monoclinic InGa5N2As4 (space group Pm), Se incorporated on the As sublattice (Se_As) (site 3 of 4), 1 in 8 by r²SCAN+rVV10 (remark: doubtful: it includes the strain energy of another functional's geometry) => substitutional energy -0.27 eV
monoclinic lutetium disilicate (Lu2Si2O7) (space group C2/m), Rh incorporated on the Lu sublattice (Rh_Lu), 1 in 6 by r²SCAN+rVV10 => substitutional energy 8.97 eV
ZrSn4S6Se4 (space group P3m1), Te substituting for S (site 4 of 6), 1 in 18 by rVV10 => substitutional energy 0.78 eV
tetragonal cadmium diarsenide (CdAs2) (space group I4_122), Pd incorporated on the Cd sublattice (Pd_Cd), 1 in 16 by vdW-DF3-opt2 => substitutional energy 0.80 eV
luzonite Cu3AsS4, Ni incorporated on the As sublattice (Ni_As), 1 in 5 by PET-OMat-S (machine-learned potential) => substitutional energy -0.06 eV
tetragonal strontium titanium trioxide (space group I4/mcm), Rh incorporated on the Ti sublattice (Rh_Ti), 1 in 8 by MACE-MPA-0 (machine-learned potential) => substitutional energy 7.54 eV
rhombohedral In2Ga2N3As (space group R3m), Pb incorporated on the In sublattice (Pb_In) (4-fold site), 1 in 8 by r2SCAN => substitutional energy 2.21 eV
monoclinic In4Ga4Se7Te (space group Pm), Pb incorporated on the In sublattice (Pb_In) (site 1 of 4), 1 in 8 by LDA (remark: doubtful: it includes the strain energy of another functional's geometry) => substitutional energy 1.32 eV
LaBiO2Te (space group I4mm), Pb substituting for Bi, 1 in 5 by r2SCAN => substitutional energy 0.01 eV
A15 V3Pd (space group Pm-3n), Mo incorporated on the vanadium sublattice (Mo_V), 1 in 24 by rMS-RPBEl (remark: doubtful: it includes the strain energy of another functional's geometry) => substitutional energy 0.34 eV
Hf3GeO8 (space group I-42m), Lu substituting for Hf (8-fold site), 1 in 12 by rVV10 (remark: doubtful: it includes the strain energy of another functional's geometry) => substitutional energy 2.41 eV
rhombohedral Mg2ScBiO6 (space group R3), Sn incorporated on the Bi sublattice (Sn_Bi), 1 in 4 by HSE06 (remark: doubtful: it includes the strain energy of another functional's geometry) => substitutional energy -0.10 eV